First-principles data

Within r2SCAN+rVV10, one He atom in a-In2O3 (at one cell's bottleneck, in a ring of 4 In and 4 O atoms, centred 1.68 Å from the nearest atom of the undisturbed glass, closest contact He to O 2.03 Å, at the transition state) (remark: a learned potential made the glass; a lower path may be missing) is found to have a harmonic vibrational frequency of the guest's highest mode with the glass atoms frozen of 810 cm^-1 and a 2nd highest guest harmonic frequency in the frozen-host approximation of 690 cm^-1.

Within r2SCAN+rVV10, one H2O molecule in a-GeO2 (at one cell's bottleneck, in a ring of 9 Ge and 9 O atoms, centred 2.26 Å from the nearest atom of the undisturbed glass, closest contact H to O 1.86 Å, at the transition state) (remark: a learned potential made the glass; a lower path may be missing) is found to have a harmonic vibrational frequency of the guest's highest mode with the glass atoms frozen of 3760 cm^-1, a 2nd highest guest harmonic frequency in the frozen-host approximation of 3630 cm^-1, a 3rd highest harmonic frequency of the guest (host atoms fixed) of 1570 cm^-1, a guest harm. vib. freq. (4th highest, glass fixed) of 750 cm^-1, a guest harm. vib. freq. (5th highest, glass fixed) of 680 cm^-1 and a guest harm. vib. freq. (6th highest, glass fixed) of 300 cm^-1.

Within r2SCAN+rVV10, one H2 molecule in a-Sc2O3 (at one cell's bottleneck, in a ring of 4 Sc and 4 O atoms, centred 1.6 Å from the nearest atom of the undisturbed glass, closest contact H to O 1.69 Å, at the transition state) (remark: a learned potential made the glass; for the intact gas, which may also react with the glass; the top is approximate, as no saddle converged) is found to have a harmonic vibrational frequency of the guest's highest mode with the glass atoms frozen of 3860 cm^-1, a 2nd highest guest harmonic frequency in the frozen-host approximation of 1250 cm^-1, a 3rd highest harmonic frequency of the guest (host atoms fixed) of 1040 cm^-1, a guest harm. vib. freq. (4th highest, glass fixed) of 840 cm^-1 and a guest harm. vib. freq. (5th highest, glass fixed) of 640 cm^-1.

Within r2SCAN+rVV10, one NH3 molecule in silicon-rich amorphous SiN:H network in which H makes up 13% of the atoms (Si52N56H16 cell) (at one cell's bottleneck, in a ring of 8 Si and 7 N atoms, centred 1.47 Å from the nearest atom of the undisturbed glass, closest contact H to H 1.57 Å, at the transition state) (remark: the glass is a bond-switching model; for the intact gas, which may also react with the glass; one of the path's saddles is unconfirmed, so the barrier may be too low; a lower path may be missing) is found to have a harmonic vibrational frequency of the guest's highest mode with the glass atoms frozen of 3560 cm^-1, a 2nd highest guest harmonic frequency in the frozen-host approximation of 3540 cm^-1, a 3rd highest harmonic frequency of the guest (host atoms fixed) of 3430 cm^-1, a guest harm. vib. freq. (4th highest, glass fixed) of 1650 cm^-1, a guest harm. vib. freq. (5th highest, glass fixed) of 1620 cm^-1 and a guest harm. vib. freq. (6th highest, glass fixed) of 1190 cm^-1.

Within r2SCAN+rVV10, one Cl2 molecule in amorphous GeS2 (at one cell's lowest site, centred 1.41 Å from the nearest atom of the undisturbed glass, closest contact Cl to S 2.76 Å, at rest) (remark: a learned potential made the glass; for the intact gas, which may also react with the glass) is found to have a harmonic vibrational frequency of the guest's highest mode with the glass atoms frozen of 390 cm^-1, a 2nd highest guest harmonic frequency in the frozen-host approximation of 150 cm^-1, a 3rd highest harmonic frequency of the guest (host atoms fixed) of 140 cm^-1, a guest harm. vib. freq. (4th highest, glass fixed) of 90 cm^-1, a guest harm. vib. freq. (5th highest, glass fixed) of 80 cm^-1 and a guest harm. vib. freq. (6th highest, glass fixed) of 40 cm^-1.

Within r2SCAN+rVV10, one H2O molecule in a-Hf2Si2O5N2 (saddle point at a single cell's diffusion bottleneck, whose center is 1.18 Å from the closest atom of the guest-free glass, closest contact d(H–O) = 1.79 Å) (remark: a learned potential made the glass; bonds of the glass change; for the intact gas, which may also react with the glass; the gas reacts beyond the saddle) is found to have a guest harm. vib. freq. (7th highest, glass fixed) of 490 cm^-1 and a guest harm. vib. freq. (8th highest, glass fixed) of 410 cm^-1.

One Cl2 molecule in low-k organosilicate glass (SiCOH) with a 1:1 CH3:Si ratio (Si22C22O33H66 supercell) (saddle point at a single cell's diffusion bottleneck, whose center is 2.22 Å from the closest atom of the guest-free glass, closest contact d(Cl–H) = 2.73 Å) was studied in r2SCAN+rVV10 (remark: the glass is a bond-switching model; for the intact gas, which may also react with the glass; what the saddle joins is unconfirmed; the barrier is only a lower bound for its path; a lower path may be missing), where its harmonic vibrational frequency of the guest's highest mode with the glass atoms frozen equals 550 cm^-1, its 2nd highest guest harmonic frequency in the frozen-host approximation equals 100 cm^-1, its 3rd highest harmonic frequency of the guest (host atoms fixed) equals 90 cm^-1, its guest harm. vib. freq. (4th highest, glass fixed) equals 70 cm^-1 and its guest harm. vib. freq. (5th highest, glass fixed) equals 60 cm^-1.

One N2 molecule in a-SiOₓ (x = 1.75, Si40O70 model) (most stable site in a single supercell, center 3.23 Å from the nearest unperturbed host atom, shortest guest–host distance d(N–O) = 3.11 Å, static) was studied in r2SCAN+rVV10 (remark: the glass is a bond-switching model), where its harmonic vibrational frequency of the guest's highest mode with the glass atoms frozen equals 2490 cm^-1, its 2nd highest guest harmonic frequency in the frozen-host approximation equals 130 cm^-1, its 3rd highest harmonic frequency of the guest (host atoms fixed) equals 90 cm^-1, its guest harm. vib. freq. (4th highest, glass fixed) equals 80 cm^-1, its guest harm. vib. freq. (5th highest, glass fixed) equals 60 cm^-1 and its guest harm. vib. freq. (6th highest, glass fixed) equals 40 cm^-1.

One He atom in amorphous La2Si2O7 (at one cell's lowest site, centred 2.62 Å from the nearest atom of the undisturbed glass, closest contact He to O 2.63 Å, at rest) was studied in r2SCAN+rVV10 (remark: a learned potential made the glass), where its harmonic vibrational frequency of the guest's highest mode with the glass atoms frozen equals 260 cm^-1, its 2nd highest guest harmonic frequency in the frozen-host approximation equals 180 cm^-1 and its 3rd highest harmonic frequency of the guest (host atoms fixed) equals 150 cm^-1.

Within r2SCAN+rVV10, one CO2 molecule in hydrogenated amorphous silicon carbonitride (SiCN:H) with 39% H (modelled as Si36N22C28H54) (at one cell's bottleneck, in a ring of 14 Si, 8 C and 6 N atoms, centred 1.98 Å from the nearest atom of the undisturbed glass, closest contact O to H 2.27 Å, at the transition state) (remark: the glass is a bond-switching model; for the intact gas, which may also react with the glass) is found to have a harmonic vibrational frequency of the guest's highest mode with the glass atoms frozen of 2410 cm^-1, a 2nd highest guest harmonic frequency in the frozen-host approximation of 1350 cm^-1, a 3rd highest harmonic frequency of the guest (host atoms fixed) of 630 cm^-1, a guest harm. vib. freq. (4th highest, glass fixed) of 620 cm^-1, a guest harm. vib. freq. (5th highest, glass fixed) of 220 cm^-1 and a guest harm. vib. freq. (6th highest, glass fixed) of 150 cm^-1.

Within r2SCAN+rVV10, one Ne atom in a-Al2SiO5 (at one cell's bottleneck, in a ring of 3 Al, 3 Si and 6 O atoms, centred 1.65 Å from the nearest atom of the undisturbed glass, closest contact Ne to O 2.29 Å, at the transition state) (remark: a learned potential made the glass; bonds of the glass change) is found to have a harmonic vibrational frequency of the guest's highest mode with the glass atoms frozen of 350 cm^-1 and a 2nd highest guest harmonic frequency in the frozen-host approximation of 240 cm^-1.

Within r2SCAN+rVV10, one CH4 molecule in a-GeSe2 (most stable site in a single supercell, center 3.45 Å from the nearest unperturbed host atom, shortest guest–host distance d(H–Se) = 2.98 Å, static) (remark: a learned potential made the glass) is found to have a guest harm. vib. freq. (13th highest, glass fixed) of 110 cm^-1, a guest harm. vib. freq. (14th highest, glass fixed) of 100 cm^-1 and a guest harm. vib. freq. (15th highest, glass fixed) of 80 cm^-1.

One H2O molecule in a-Y2Si2O7 (at one cell's bottleneck, in a ring of 3 Y, 3 Si and 6 O atoms, centred 1.67 Å from the nearest atom of the undisturbed glass, closest contact H to O 1.72 Å, at the transition state) was studied in r2SCAN+rVV10 (remark: a learned potential made the glass; for the intact gas, which may also react with the glass; a lower path may be missing), where its harmonic vibrational frequency of the guest's highest mode with the glass atoms frozen equals 3750 cm^-1, its 2nd highest guest harmonic frequency in the frozen-host approximation equals 3400 cm^-1, its 3rd highest harmonic frequency of the guest (host atoms fixed) equals 1610 cm^-1, its guest harm. vib. freq. (4th highest, glass fixed) equals 760 cm^-1, its guest harm. vib. freq. (5th highest, glass fixed) equals 700 cm^-1 and its guest harm. vib. freq. (6th highest, glass fixed) equals 460 cm^-1.

Within r2SCAN+rVV10, one CO molecule in a-TiSi2O6 (at one cell's bottleneck, in a ring of 3 Ti, 4 Si and 7 O atoms, centred 2.13 Å from the nearest atom of the undisturbed glass, closest contact C to O 2.46 Å, at the transition state) (remark: a learned potential made the glass) is found to have a harmonic vibrational frequency of the guest's highest mode with the glass atoms frozen of 2150 cm^-1, a 2nd highest guest harmonic frequency in the frozen-host approximation of 300 cm^-1, a 3rd highest harmonic frequency of the guest (host atoms fixed) of 270 cm^-1, a guest harm. vib. freq. (4th highest, glass fixed) of 230 cm^-1 and a guest harm. vib. freq. (5th highest, glass fixed) of 180 cm^-1.

Within r2SCAN+rVV10, one H2O molecule in a-GeSe (most stable site in a single supercell, center 2.63 Å from the nearest unperturbed host atom, shortest guest–host distance d(H–Se) = 2.17 Å, static) (remark: a learned potential made the glass) is found to have a harmonic vibrational frequency of the guest's highest mode with the glass atoms frozen of 3570 cm^-1, a 2nd highest guest harmonic frequency in the frozen-host approximation of 3120 cm^-1, a 3rd highest harmonic frequency of the guest (host atoms fixed) of 1550 cm^-1, a guest harm. vib. freq. (4th highest, glass fixed) of 750 cm^-1, a guest harm. vib. freq. (5th highest, glass fixed) of 620 cm^-1 and a guest harm. vib. freq. (6th highest, glass fixed) of 380 cm^-1.

One Ar atom in a-SnO2 (most stable site in a single supercell, center 2.71 Å from the nearest unperturbed host atom, shortest guest–host distance d(Ar–O) = 2.81 Å, static) was studied in r2SCAN+rVV10 (remark: a learned potential made the glass), where its harmonic vibrational frequency of the guest's highest mode with the glass atoms frozen equals 190 cm^-1, its 2nd highest guest harmonic frequency in the frozen-host approximation equals 110 cm^-1 and its 3rd highest harmonic frequency of the guest (host atoms fixed) equals 60 cm^-1.